First-principles data

formula  symmetry  system  functional  remark  result
rhombohedral Sn$_{2}$Ge$_{2}$SSe$_{3}$  R3m, no. 160  -  TPSSh  -  theoretical direct band gap 0.601 eV
tetragonal Co$_{3}$Ge  I4/mmm, no. 139  -  PBEsol+DMFT  -  theoretical band gap E$_{g}$ 0.00 eV
trigonal Be$_{3}$Zn$_{3}$S$_{5}$Se  P3m1, no. 156  -2% biaxial strain in the (0001) plane  r2SCAN+D3(BJ)  -  mean electronic dielectric constant ε$_{∞}$ 5.385; directionally averaged long-wavelength refractive index 2.321; double refraction (n$_{e}$ − n$_{o}$) 0.060
Ga4Al3NSb6  R3m  -  DFT (r2SCAN)  -  D$_{calc}$ 4.963 g/cm^3; nearest-neighbor distance averaged over all atoms 2.505 angstrom; unit cell dimension a 4.211 angstrom; cell parameter along the c axis 72.21 angstrom; average of the 4 shortest interatomic distances from the Sb site 2.626 angstrom
trigonal SnGeTiO$_{6}$  P312, no. 149  on the lattice of SnGeSiO6  DFT (PBEsol)  without LO-TO splitting  ω$_{max}$(Γ) 810 cm⁻¹
SrGa2Se2Te2  Cccm  -  HISS  -  volume per atom 30.4 Å³/atom
CaLa  P4/nmm  -  DFT (PBEsol)  -  volume per atom 37.4 Å³/atom
monoclinic BaSr$_{3}$Ca$_{2}$O$_{6}$  C2/m, no. 12  -  DFT (PBEsol)  -  Debye temperature derived from elastic moduli 444.4 K
BaPdAlSi2  I4mm  -  SevenNet-l3i5 (machine-learned potential)  without LO-TO splitting  ω$_{max}$(Γ) 302 cm⁻¹
monoclinic InGaSb$_{2}$Se$_{2}$Te$_{4}$  Pm, no. 6  -  rVV10  -  average DOS within approximately ±0.2 eV of the Fermi level 0.199 states/eV per atom
cubic ZnO$_{2}$  Pa$\bar{3}$, no. 205  +1% biaxial strain in the (110) plane  DD-r2SCANH  -  theoretical direct band gap 5.818 eV
rhombohedral Sn$_{4}$CdSeTe$_{4}$  R3m, no. 160  on the lattice of Sn4GeSeTe4  DFT (PBEsol)  without LO-TO splitting  ω$_{max}$(Γ) 137 cm⁻¹